Simulation summary

Y2ScZn (space group P4mm), Zr substituting for Y (next to 1 Sc, 8 Y and 4 Zn), 1 in 16 / vdW-DF2 (remark: doubtful: it includes the strain energy of another functional's geometry) / substitutional energy: 0.47 eV
Sn2La9Mg (space group P4/mmm, tetragonal), neutral La self-interstitial, 24-atom supercell, referenced to the pure elements / DFT-PBEsol / energy of formation: 1.95 eV
MnNaRb2H6 (11-20) (space group P-3m1, trigonal), 8.9 Å thick / DFT-PBEsol / magnetic moment per atom: 0.20 Bohr magnetons per atom
RaSnF6 (space group R-3), (11-20) surface, 3.8 Å film / DFT-PBEsol / calculated lowest direct bandgap: 5.607 eV
CoRh2Mo (100) (space group I4/mmm, tetragonal), 3.8 Å thick / DFT-r2SCAN / vacuum work function: 4.77 eV
Mg3ScRu2Ir2Zn4 (space group Cm) / DFT-r2SCAN / theoretical density: 8.942 g/cm^3 / avg. NN distance r_NN: 2.643 Å / lattice parameter along the a axis: 6.362 Å / cell parameter along the b axis: 8.555 Å / unit-cell parameter c: 6.780 Å / cell angle beta (conventional cell): 103.6 °
AlFe3 (space group Fm-3m, cubic), Al-site Ti, 1-in-8 replacement / SevenNet-0 (machine-learned potential) / substitutional energy: 0.36 eV
AuAsSe (space group Pca21, orthorhombic) / r2SCAN+D3(BJ) / atomic volume: 23.1 Å³ per atom
RhCo2Fe5 (space group I4/mmm, tetragonal) / DFT-r2SCAN / atomic volume: 12.0 Å³ per atom
SnAuBa, (11-20) thin film, approximately 12 Å thick, with Pb on the outermost Sn sites / DFT-r2SCAN / calculated band-gap energy: 0.00 eV
PuCaO4 (11-20) (space group R-3m, rhombohedral), 5.8 Å thick / DFT-PBEsol / highest spin magnetic moment among all atomic sites: 2.602 Bohr magnetons
Au3TlO6 (space group C2/m, monoclinic), 2D sheet, layer number N = 1 / MS-B86bl / calculated lowest direct bandgap: 2.478 eV